HfO2:(Ba,Nb) in the polar Pca2₁ phase, on 3.12% and 6.25% of cation sites respectively, zero stress, single Hf29Nb2BaO64 SQS, single domain, axis 1 ∥ long axis, axis 3 ∥ P (fluorite reference) by DFT (PBEsol) (remark: not checked against measurements) -> elastic stiffness coefficient c11 (Voigt notation) 355 GPa, elastic stiffness coefficient c22 (Voigt notation) 375 GPa, elastic stiffness coefficient c33 (Voigt notation) 355 GPa, elastic stiffness coefficient c23 (Voigt notation) 127 GPa, elastic stiffness coefficient c13 (Voigt notation) 107 GPa, elastic stiffness coefficient c12 (Voigt notation) 143 GPa
regular B-N bond near the interface of h-BN on monolayer MoS2, 1.8 Å into the h-BN from interface 1, total charge 0, reaction: among the atoms of B-N + H2, a step that breaks H-H and forms B-H and N-H by RPBE (remark: one path at one site in one model; a more direct path may be much lower; an end point may not be fully relaxed; may include a change elsewhere in the stack; not checked against measurements) -> activation barrier in the forward direction 1.68 eV, reverse reaction barrier 0.55 eV
InGaZnO4 (R3m) containing 3.1×10²¹ cm⁻³ of Al_Zn defects (25% of Zn sites), crystalline, Ga and Zn in distinct layers, ordered neutral dopants, lattice constants fixed at pristine r2SCAN values, SOC neglected by TASK on r2SCAN geometries (remark: the same calculation in HSE06 missed its lab check) -> Burstein–Moss shift ΔEBM (undoped host, rigid bands, same electron concentration) 1.906 eV, electron effective mass from the plasma frequency (undoped host, rigid bands, same n) 0.655 m_0, unscreened plasma frequency ħω_p (rigid-band model of the undoped host, same electron density) 2.54 eV
Si3N4(0001) (β phase, clean surface), band of the antisymmetric deformation of CH3 bonded to N (mixed with the scissor of CH2 bonded to C and N; antisymmetric deformation of CH3 bonded to C; the higher in wavenumber of 2 such; 7 modes per cell) at the reacting site after the step Hf(NEtMe)4 → Hf(NEtMe)3* + NEtMe*, cell covering 1.5 square nanometres by DFT (PBEsol) (remark: such values missed their lab check in r2SCAN+rVV10; the product may have lower forms) -> intensity-weighted average harmonic wavenumber 1425 cm⁻¹
the reaction CH* → C* + H* on Al/Sc-terminated Al3Sc(111) precovered with 14.6 N per nm², 1.16 nm² cell by harmonic transition-state theory on optB88-vdW//rev-vdW-DF2 (remark: the same calculation in rev-vdW-DF2 missed its lab check on clean surfaces' barriers; the surface itself rearranges; the layer rearranges into a higher form than its reference, and a lower one may exist; the layer rearranges into a lower form than its reference; the layer has a lower arrangement that the search missed; the barrier may be too high, as the path starts above the reactants' lowest state; counts from the reactant's rearranged layer; may include a further rebuilding of the surface) -> log10 of the reverse rate constant in s⁻¹ at 300 °C, per site at unit coverages -11.5
rock salt AlN with Zn on 8.33% of the cation sites and Ta on 4.17% of the cation sites, stress-free, one quasi-random Al42Zn4Ta2N48 cell by HSE06 on r2SCAN+rVV10 geometries (remark: not checked against measurements) -> valence-band maximum relative to that of the wurtzite phase, aligned at the anions 0.76 eV, ΔCBM vs. wurtzite, anion alignment -0.60 eV
the third transition state in the aqueous cleavage of the Ta-O bond of TaO(OH)2-OTaO(OH)2 (a cluster model of Ta2O5) by H2PO4⁻, 3 further explicit waters, etchant at 1 mol/L, a path on which the metal first binds the new group; at this point: Ta-O breaks by ωB97M-V/SMD//B3LYP-D4 -> Wiberg bond order (WBO) of the tantalum–oxygen bond to the leaving group 0.04, partial charge on the central Ta from IAO population analysis 1.92 e, IAO charge on the leaving O -0.84 e
clean (10-10)-oriented Al0.5Ga0.5N surface, reaction NH3(g) → NH2* + H* (dissociative adsorption; NH2 goes to the Ga atom and H to the N atom) at two bonded surface atoms (bare Ga and bare N), cell cross-section 1.27 nm² parallel to the surface by r2SCAN+rVV10 (remark: not checked against measurements; one random arrangement of the alloy) -> ΔE_rxn from the separated reactants to the product -2.08 eV